crystal, space group, case, functional, remark, result
reaction Ta(CH3)3Cl2(g) + 5 SiH2I2(g) → TaSi2(s) + 5/2 SiI4(g) + 1/2 SiCl2(g) + 3 H2(g) + 3 CH4(g) + HCl(g), -, -, ωB97M(2) with measured sublimation enthalpies and rev-vdW-DF2's formation energy of the solid, the same calculation in ωB97M-V missed its lab check, reaction enthalpy at 298 K -2.54 eV
decomposition of surface-bound NH2N to surface-bound NH2 and nitrogen adatom on Rh(111), -, -, harmonic transition-state theory on r2SCAN+rVV10//rev-vdW-DF2, the same calculation in rev-vdW-DF2 missed its lab check on barriers; the slab's lower magnetic state isn't used, log10 of the forward rate coefficient in s⁻¹ at 200 °C 4.5; log10 of the forward rate coefficient in s⁻¹ at 300 °C 5.9; log10 of the forward rate coefficient in s⁻¹ at 400 °C 7.0; log10 of the backward rate constant in site⁻¹ s⁻¹ at 300 °C and unit coverages -4.7
alpha-Al2O3, No. 167, "C(i) defect, charge 0, C1 symmetry", PBEsol at r2SCAN's lattice, -, carbon–oxygen bond distance in the defect center 1.316 Å
sigma-5 (210)[001] symmetric tilt grain boundary in fcc Cu with N impurity, -, one solute atom per 0.86 nm², r²SCAN, this method missed its lab check, "solute trapping energy at the most stable trap site relative to an interstitial site in bulk Cu, negative if trapped -0.78 eV"
alpha-quartz SiO2, P3221, "As on Si's site next to B on Si's site, charge +1, spin 1/2, about C1 symmetry, nucleus: Si with 4 O at 1.60 to 1.65 Å, 3.32 Å from the atom with the most spin", r2SCAN on HSE06 geometries, "HSE06, which gave the structure, may spread the hole too far", spin-up minus spin-down electron count in the atom's Voronoi cell -0.002 electrons
low-density amorphous InGaZnO4 (5.24 g/cm³), -, "O atom (bonded to 2 Ga and 2 Zn; 3.87 Å from the defect) at an O vacancy (charge +2; the missing O was bonded to 1 Ga and 3 Zn; nearest metals Zn at 1.8 Å, Ga at 2.0 Å, Zn at 2.8 Å, Zn at 2.8 Å and In at 3.5 Å)", r²SCAN, such values missed their lab check; a learned potential made the glass; includes a lasting rearrangement of the glass, ¹⁷O QCC (C_Q) 2.68 MHz; electric field gradient asymmetry parameter 0.62
layered hexagonal (held flat) AlN with Zn on 4.17% of the cation sites and Zr on 4.17% of the cation sites, -, "stress-free, one quasi-random Al44Zn2Zr2N48 cell", HSE06 on r2SCAN+rVV10 geometries, not checked against measurements, E − Ewz 201.5 meV per formula unit
Ta, No. 229, "H-N interstitial pair, 108-site supercell, 4.08 Å apart, sharing 1 host neighbour, H beside 4 Ta, N beside 6 Ta", r²SCAN, not checked against measurements, "E_bind (> 0 attractive, < 0 repulsive) 0.055 eV"